Q: What does r2SCAN meta-GGA give for IrNbNi2 [No. 63]?
A: The resistivity times mean free path along worst axis is 42.9 ×10⁻¹⁶ Ω m².

Q: What does r2SCAN meta-GGA give for AlGe2LaTi [No. 119]?
A: The resistivity times mean free path along worst axis is 37.2 ×10⁻¹⁶ Ω m².

Task: estimate the r2SCAN+rVV10 result for KPTc [No. 129].
Answer: resistivity times mean free path along worst axis 57.7 ×10⁻¹⁶ Ω m²

Task: estimate the r2SCAN+rVV10 result for Ag2Cl6F [No. 15].
Answer: resistivity times mean free path along worst axis 203 ×10⁻¹⁶ Ω m²

Q: What does r2SCAN meta-GGA give for In4La3Rh4 [No. 71]?
A: The resistivity times mean free path along worst axis is 32.7 ×10⁻¹⁶ Ω m².

Task: estimate the r2SCAN meta-GGA result for Mo6TaV2W3 [No. 65].
Answer: resistivity times mean free path along worst axis 11.8 ×10⁻¹⁶ Ω m²

Q: What does r2SCAN+rVV10 give for TiSnSe4 [C2/m]?
A: The resistivity times mean free path along worst axis is 78.6 ×10⁻¹⁶ Ω m².

Q: What does r2SCAN meta-GGA give for Ru4ZnP2 [Pnma]?
A: The resistivity times mean free path along worst axis is 240 ×10⁻¹⁶ Ω m².